Computed values

Compound; Symmetry; Functional; Hole effective mass (harmonic mean over directions) [m_e]
Pb3Be3S2Se4; Cm; GLLB-SC; 0.666